- Ta_Ru in the outermost atomic layer of Ru(0001): rev-vdW-DF2 (remark: this method missed its lab check on pure metals) Ta-for-Ru substitution energy vs. solid tantalum and ruthenium -0.98 eV, segregation energy ΔE_seg referenced to a like site 4.2 Å beneath the surface (negative values favour this site) -0.35 eV
- Si-terminated NiSi₂(111) surface with one Si atom at 3.0 Å depth replaced by Pt: RPBE on rescaled rev-vdW-DF2 geometries (remark: the same calculation in rev-vdW-DF2 missed its lab check on pure metals) Pt-for-Si substitution energy vs. solid platinum and silicon -0.43 eV, segregation energy ΔE_seg referenced to a like site 4.6 Å beneath the surface (negative values favour this site) 0.22 eV
- C in place of one Si atom 0.3 Å below the Si-terminated C49-TiSi2(021) surface, axes a < c < b, C relaxes off the site: RPBE on rescaled rev-vdW-DF2 geometries (remark: the same calculation in rev-vdW-DF2 missed its lab check on pure metals; the real surface would probably be partly covered by its own adatoms) E_sub (C from CH₄(g) − 2 H₂(g), Si to Si(s)) 3.03 eV, segregation energy ΔE_seg referenced to a like site 5.1 Å beneath the surface (negative values favour this site) -1.45 eV
- substitutional Ta at a site 3.6 Å below the Cu(100) surface: r2SCAN+rVV10 on rescaled rev-vdW-DF2 geometries (remark: the same calculation in rev-vdW-DF2 missed its lab check on pure metals) Ta-for-Cu substitution energy vs. solid tantalum and copper 1.33 eV, segregation energy ΔE_seg referenced to a like site 5.4 Å beneath the surface (negative values favour this site) 0.11 eV
- Ga in place of one Pt atom 4.6 Å below the Pt(111) surface: BEEF-vdW on rescaled rev-vdW-DF2 geometries (remark: the same calculation in rev-vdW-DF2 missed its lab check on pure metals) reaction energy of Ga-for-Pt substitution by GaH₃ gas, with 3/2 H₂(g) and solid Pt as by-products -3.05 eV
- one Ti atom filling a single Ir vacancy 3.5 Å beneath the Si-terminated (011) facet of IrSi, axes b < a < c: BEEF-vdW on rescaled rev-vdW-DF2 geometries (remark: the same calculation in rev-vdW-DF2 missed its lab check on pure metals) Ti-for-Ir substitution energy vs. solid titanium and iridium 0.02 eV
- NiSi(111) slab with one Cl atom substituted at the Si site 4.9 Å below its Ni/Si-terminated surface, axes b < a < c: RPBE on rescaled rev-vdW-DF2 geometries (remark: the same calculation in rev-vdW-DF2 missed its lab check on pure metals) energy to replace one silicon atom with chlorine, referred to gaseous HCl less half a molecule of H₂ and to solid silicon 3.50 eV
- substitutional O at a site 5.2 Å below the Rh(110) surface, O relaxes off the site: BEEF-vdW on rescaled rev-vdW-DF2 geometries (remark: the same calculation in rev-vdW-DF2 missed its lab check on pure metals) O_Rh defect formation energy with chemical potentials from gas-phase H₂O minus H₂ for O and the elemental solid for Rh 3.48 eV